Crystal  Space group  Case  Functional  Remark  Surface energy σ [J m-2]
Co2 Sn3 Y3  No. 12  (0 1 0)-oriented surface, 10.8 Å film  r2SCAN  -  1.55
Fe2AlB2  P4/mbm  (100) surface, 8.3 Å film  HSE06  doubtful: it includes the strain energy of another functional's geometry  2.81
InAl4As3Sb2  Cm  (010) surface, 8.4 Å film  PET-OMat-S+D3(BJ) (machine-learned potential)  -  0.77
Fe4 Mn1  No. 166  (0001)-oriented surface, 4.0 Å film  SevenNet-l3i5 (machine-learned potential)  -  1.65
I1 Pt1 Sr2  No. 11  (1 0 0)-oriented surface, 12.3 Å film  r²SCAN+SOC  doubtful: it includes the strain energy of another functional's geometry  0.32
Al1 Ni2 V1  No. 123  (1 1 0)-oriented surface, 9.3 Å film  HSE06  doubtful: it includes the strain energy of another functional's geometry  2.08
In2 O8 Sn1 Te1  No. 65  (1 0 0)-oriented surface, 10.0 Å film  HISS+SOC  doubtful: it includes the strain energy of another functional's geometry  2.76
Co1 La1 P2 Pd1  No. 129  (1 1 0)-oriented surface, 6.2 Å film  r²SCAN+rVV10  -  1.57
TiAl2  Pmmn  (100) surface, 7.7 Å film  PET-OMat-S (machine-learned potential)  -  1.41
WTaAs3  C2/m  (100) surface, 11.0 Å film  PBEsol  -  0.83
ZrIr2  I41/amd  (001) surface, 12.3 Å film  r²SCAN+SOC  doubtful: it includes the strain energy of another functional's geometry  2.54
Pd1 Ti5  No. 65  (1 0 0)-oriented surface, 6.6 Å film  r²SCAN+SOC  doubtful: it includes the strain energy of another functional's geometry  1.95
Sc3GeS2  Immm  (001) surface, 22.3 Å film  HSE06  doubtful: it includes the strain energy of another functional's geometry  1.08
ordered Ba₀.₅Sr₀.₅F  No. 166  (112̄0)-oriented surface, 8.8 Å film  HSE06  doubtful: it includes the strain energy of another functional's geometry  0.35
Ca1 Cu1 La1 Te3  No. 11  (0 1 0)-oriented surface, 8.6 Å film  MACE-MPA-0 (machine-learned potential)  -  0.51
Ta4Ru5Zn  P4/mmm  (110) surface, 4.5 Å film  r2SCAN  -  2.26
Ni4Zn3Ge  I4/mmm  (100) surface, 5.7 Å film  MACE-MPA-0 (machine-learned potential)  -  1.30
C2 Nb2 Ta1  No. 166  (112̄0)-oriented surface, 9.4 Å film  HSEsol+SOC  doubtful: it includes the strain energy of another functional's geometry  3.68
Sc4GaC2Bi  P-6m2  (11-20) surface, 6.7 Å film  r²SCAN+D3(BJ)  -  1.55
K1 Rb1 Se5  No. 8  (0 1 0)-oriented surface, 12.6 Å film  PET-OMat-S (machine-learned potential)  -  0.17
Al1 Mg2 Zn2  No. 127  (1 0 0)-oriented surface, 13.2 Å film  PBEsol  -  1.07
ScRh4Ga3  R-3m  (10-10) surface, 6.2 Å film  HSEsol  doubtful: it includes the strain energy of another functional's geometry  2.14
Pt1 Sb1 Se1  No. 31  (0 1 0)-oriented surface, 15.5 Å film  r2SCAN  -  1.27
AgIn4  I4/m  (001) surface, 9.8 Å film  HSE06  doubtful: it includes the strain energy of another functional's geometry  0.30
Co4Pd  P-3m1  (10-10) surface, 8.8 Å film  r2SCAN  -  1.89
Fe10 Si1  No. 12  (1 0 0)-oriented surface, 14.9 Å film  HSE12  doubtful: it includes the strain energy of another functional's geometry  1.89
Al5 Co2 Hf1  No. 139  (1 0 0)-oriented surface, 3.9 Å film  PBEsol  -  2.24
bismuth dioxide  No. 15  (0 0 1)-oriented surface, 9.3 Å film  r²SCAN+D3(BJ)  -  1.45
TaRh  P4/nmm  (001) surface, 6.0 Å film  HSE06  doubtful: it includes the strain energy of another functional's geometry  3.28
Bi3 Sb1 Te2  No. 15  (0 1 0)-oriented surface, 20.9 Å film  HSE06  doubtful: it includes the strain energy of another functional's geometry  0.16
Ge1 Mn3  No. 221  (3 1 1)-oriented surface, 4.3 Å film  r2SCAN  doubtful: this method may have relaxed the cell to another structure than the given one  1.36
Rh1 Ti2 W1  No. 123  (1 1 0)-oriented surface, 8.7 Å film  r²SCAN+rVV10  -  2.94